- ordered Ba0.8Ca0.2Te (R-3m), at T = 300 K: r²SCAN+rVV10 cubic anharmonic force as a percentage of the harmonic force at classical thermal displacements 21, four-phonon scattering as a percentage of all scattering of heat-carrying phonons 12, percentage contribution of tunneling to thermal conductivity 5
- Fe2 Ra1 Se4 (I4/m), at T = 600 K: r²SCAN+rVV10 cubic anharmonic force as a percentage of the harmonic force at classical thermal displacements 28, four-phonon scattering as a percentage of all scattering of heat-carrying phonons 29, percentage contribution of tunneling to thermal conductivity 16
- orthorhombic SiP2 (Pbam), at T = 600 K: r²SCAN+rVV10 cubic anharmonic force as a percentage of the harmonic force at classical thermal displacements 19, four-phonon scattering as a percentage of all scattering of heat-carrying phonons 13, percentage contribution of tunneling to thermal conductivity 1
- double perovskite Sm2NiMnO6, at T = 600 K: r²SCAN+U cubic anharmonic force as a percentage of the harmonic force at classical thermal displacements 20, four-phonon scattering as a percentage of all scattering of heat-carrying phonons 8, percentage contribution of tunneling to thermal conductivity 16
- Mg1 O6 Pt1 Sc2 (R-3), at T = 300 K: r2SCAN meta-GGA cubic anharmonic force as a percentage of the harmonic force at classical thermal displacements 14, four-phonon scattering as a percentage of all scattering of heat-carrying phonons 3, percentage contribution of tunneling to thermal conductivity 3
- K6InTe4Cl (P63mc), at 300 K: r²SCAN+rVV10 cubic anharmonic force as a percentage of the harmonic force at classical thermal displacements 27, four-phonon scattering as a percentage of all scattering of heat-carrying phonons 16, percentage contribution of tunneling to thermal conductivity 35
- Co1 Cr4 In1 Se8 (F-43m), at T = 300 K: r2SCAN meta-GGA cubic anharmonic force as a percentage of the harmonic force at classical thermal displacements 19, four-phonon scattering as a percentage of all scattering of heat-carrying phonons 9, percentage contribution of tunneling to thermal conductivity 10
- Mg2 O1 S1 (Pmmn), at T = 600 K: r2SCAN meta-GGA cubic anharmonic force as a percentage of the harmonic force at classical thermal displacements 20, four-phonon scattering as a percentage of all scattering of heat-carrying phonons 22, percentage contribution of tunneling to thermal conductivity 13
- GeSeS (Pmm2), at 600 K: r²SCAN+rVV10 cubic anharmonic force as a percentage of the harmonic force at classical thermal displacements 23, four-phonon scattering as a percentage of all scattering of heat-carrying phonons 18, percentage contribution of tunneling to thermal conductivity 1
- Ca1 Sr2 Te3 (P-3m1), at T = 600 K: r²SCAN+rVV10 cubic anharmonic force as a percentage of the harmonic force at classical thermal displacements 28, four-phonon scattering as a percentage of all scattering of heat-carrying phonons 19, percentage contribution of tunneling to thermal conductivity 6
- Co3 Mn1 Se4 (P-43m), at T = 600 K: r2SCAN meta-GGA cubic anharmonic force as a percentage of the harmonic force at classical thermal displacements 29, four-phonon scattering as a percentage of all scattering of heat-carrying phonons 14, percentage contribution of tunneling to thermal conductivity 4
- Co1 O4 Sb2 (P42/m), at T = 300 K: r²SCAN+U cubic anharmonic force as a percentage of the harmonic force at classical thermal displacements 17, four-phonon scattering as a percentage of all scattering of heat-carrying phonons 21, percentage contribution of tunneling to thermal conductivity 14
- Al1 O6 Sc1 Y2 (P21/c), at T = 300 K: r2SCAN meta-GGA cubic anharmonic force as a percentage of the harmonic force at classical thermal displacements 13, four-phonon scattering as a percentage of all scattering of heat-carrying phonons 6, percentage contribution of tunneling to thermal conductivity 8
- ordered SrSe0.5S0.5 (R-3m), at T = 300 K: r²SCAN+rVV10 cubic anharmonic force as a percentage of the harmonic force at classical thermal displacements 17, four-phonon scattering as a percentage of all scattering of heat-carrying phonons 10, percentage contribution of tunneling to thermal conductivity 1
- scheelite HoVO4, at T = 600 K: r2SCAN meta-GGA cubic anharmonic force as a percentage of the harmonic force at classical thermal displacements 20, four-phonon scattering as a percentage of all scattering of heat-carrying phonons 6, percentage contribution of tunneling to thermal conductivity 15
- Ba3Fe2TiO9 (P63mc), at 600 K: r²SCAN+U cubic anharmonic force as a percentage of the harmonic force at classical thermal displacements 22, four-phonon scattering as a percentage of all scattering of heat-carrying phonons 10, percentage contribution of tunneling to thermal conductivity 37
- F1 O2 V1 (Pnma), at T = 300 K: r²SCAN+rVV10 cubic anharmonic force as a percentage of the harmonic force at classical thermal displacements 15, four-phonon scattering as a percentage of all scattering of heat-carrying phonons 17, percentage contribution of tunneling to thermal conductivity 6
- Hg1 I2 O2 Pb2 (C2/m), at T = 300 K: r²SCAN+rVV10 cubic anharmonic force as a percentage of the harmonic force at classical thermal displacements 20, four-phonon scattering as a percentage of all scattering of heat-carrying phonons 14, percentage contribution of tunneling to thermal conductivity 7
- IrP2O7 (P-1), at 600 K: r2SCAN meta-GGA cubic anharmonic force as a percentage of the harmonic force at classical thermal displacements 19, four-phonon scattering as a percentage of all scattering of heat-carrying phonons 31, percentage contribution of tunneling to thermal conductivity 14
- Ti(IO3)4 (P-1), at 300 K: r²SCAN+rVV10 cubic anharmonic force as a percentage of the harmonic force at classical thermal displacements 15, four-phonon scattering as a percentage of all scattering of heat-carrying phonons 16, percentage contribution of tunneling to thermal conductivity 28
- Cd1 Mg5 S6 (C2/m), at T = 300 K: r2SCAN meta-GGA cubic anharmonic force as a percentage of the harmonic force at classical thermal displacements 20, four-phonon scattering as a percentage of all scattering of heat-carrying phonons 13
- La6MoO12 (R-3), at 300 K: r2SCAN meta-GGA cubic anharmonic force as a percentage of the harmonic force at classical thermal displacements 15, four-phonon scattering as a percentage of all scattering of heat-carrying phonons 6, percentage contribution of tunneling to thermal conductivity 14
- TlSe-type TlInTe2, at T = 300 K: r²SCAN+rVV10 cubic anharmonic force as a percentage of the harmonic force at classical thermal displacements 22, four-phonon scattering as a percentage of all scattering of heat-carrying phonons 30, percentage contribution of tunneling to thermal conductivity 11
- Ba1 Nb4 O6 (P4/mmm), at T = 300 K: r2SCAN meta-GGA cubic anharmonic force as a percentage of the harmonic force at classical thermal displacements 14, four-phonon scattering as a percentage of all scattering of heat-carrying phonons 8, percentage contribution of tunneling to thermal conductivity 2
- Co1 La1 O4 Sr1 (I4mm), at T = 600 K: r²SCAN+U cubic anharmonic force as a percentage of the harmonic force at classical thermal displacements 21, four-phonon scattering as a percentage of all scattering of heat-carrying phonons 10, percentage contribution of tunneling to thermal conductivity 13
- Al2 As3 In1 (Cc), at T = 600 K: r²SCAN+rVV10 cubic anharmonic force as a percentage of the harmonic force at classical thermal displacements 24, four-phonon scattering as a percentage of all scattering of heat-carrying phonons 19, percentage contribution of tunneling to thermal conductivity 2
- Mg5 O6 Zn1 (C2/m), at T = 600 K: r2SCAN meta-GGA cubic anharmonic force as a percentage of the harmonic force at classical thermal displacements 18, four-phonon scattering as a percentage of all scattering of heat-carrying phonons 16
- delta-Y2S3, at T = 600 K: r2SCAN meta-GGA cubic anharmonic force as a percentage of the harmonic force at classical thermal displacements 24, four-phonon scattering as a percentage of all scattering of heat-carrying phonons 8, percentage contribution of tunneling to thermal conductivity 23
- Ba1 Mg1 S2 (Pmmn), at T = 300 K: r²SCAN+rVV10 cubic anharmonic force as a percentage of the harmonic force at classical thermal displacements 19, four-phonon scattering as a percentage of all scattering of heat-carrying phonons 8, percentage contribution of tunneling to thermal conductivity 5
- Ba1 O8 Se2 Zn1 (R-3), at T = 300 K: r2SCAN meta-GGA cubic anharmonic force as a percentage of the harmonic force at classical thermal displacements 15, four-phonon scattering as a percentage of all scattering of heat-carrying phonons 10, percentage contribution of tunneling to thermal conductivity 16
- Ga2 In1 N3 (Cmc21), at T = 300 K: r2SCAN meta-GGA cubic anharmonic force as a percentage of the harmonic force at classical thermal displacements 15, four-phonon scattering as a percentage of all scattering of heat-carrying phonons 4, percentage contribution of tunneling to thermal conductivity 0.00
- Sb1 Si1 Te3 (R-3), at T = 300 K: r²SCAN+rVV10 cubic anharmonic force as a percentage of the harmonic force at classical thermal displacements 18, four-phonon scattering as a percentage of all scattering of heat-carrying phonons 7, percentage contribution of tunneling to thermal conductivity 5